First-principles data

Compound & Space group & System & Functional & Remark & Result \\
\hline
ordered AlP$_{0.25}$As$_{0.75}$ & Amm2, orthorhombic & - & DFT-LDA & - & directionally averaged hole effective mass (harmonic mean) 0.257 mₑ \\
ZrSi2O6 & C222 & at 1.5 GPa & LAK & doubtful & directionally averaged hole effective mass (harmonic mean) 1.887 mₑ \\
GaTe (gallium monotelluride) & - & two-dimensional crystal & DFT (PBEsol) & - & directionally averaged hole effective mass (harmonic mean) 0.335 mₑ \\
Rb2Pd3Se4 & Fddd & - & LAK & - & directionally averaged hole effective mass (harmonic mean) 1.667 mₑ \\
InAlO$_3$ & R$\bar{3}$c, rhombohedral & - & DFT (PBE) & - & directionally averaged hole effective mass (harmonic mean) 1.812 mₑ \\
GaCuSiO₄ & Cc, monoclinic & -1% biaxial strain in the (001) plane & r2SCAN meta-GGA & - & directionally averaged hole effective mass (harmonic mean) 6.502 mₑ; E(ε) − E(0) 1.324 meV/atom; mean in-plane normal stress in the tension-positive convention -1.927 GPa \\
In3GaO6 & R3 & - & SCAN & doubtful & directionally averaged hole effective mass (harmonic mean) 1.742 mₑ \\
orthorhombic Ti₂N₂ClBr & No. 25 & - & r2SCAN meta-GGA & doubtful & directionally averaged hole effective mass (harmonic mean) 0.351 mₑ \\
SnSi3O8 & Pmm2 & -2% uniaxial strain along [001] & DFT (PBE) & - & directionally averaged hole effective mass (harmonic mean) 1.502 mₑ; E(ε) − E(0) 5.681 meV/atom; tension-positive uniaxial stress -10.06 GPa \\
GaAl$_6$NAs$_6$ & Cm, monoclinic & - & r2SCAN meta-GGA & - & directionally averaged hole effective mass (harmonic mean) 0.349 mₑ \\
β-disodium disulfide & P6$_3$/mmc, hexagonal & (0001) plane strained biaxially by +2% & GLLB-SC & doubtful & directionally averaged hole effective mass (harmonic mean) 1.332 mₑ \\
LaYLu$_2$O$_6$ & P4/mmm, tetragonal & - & r2SCAN meta-GGA & - & directionally averaged hole effective mass (harmonic mean) 0.888 mₑ \\
Sc$_3$TaO$_7$ & C222$_1$, orthorhombic & - & revTPSS & doubtful & directionally averaged hole effective mass (harmonic mean) 1.896 mₑ \\
ordered Sr$_{0.5}$Ca$_{0.5}$S & P4/mmm, tetragonal & - & GLLB-SC & - & directionally averaged hole effective mass (harmonic mean) 0.636 mₑ \\
ordered Zr$_{0.5}$Ti$_{0.5}$S$_{1.5}$Se$_{0.5}$ & P3m1, trigonal & - & r2SCAN+D3(BJ) & doubtful: the gap is so narrow that the bands may be inverted & directionally averaged hole effective mass (harmonic mean) 0.184 mₑ \\
tetragonal strontium magnesium tungstate & - & +1.6% uniaxial strain parallel to [001] & DFT (PBEsol) & doubtful & directionally averaged hole effective mass (harmonic mean) 2.078 mₑ \\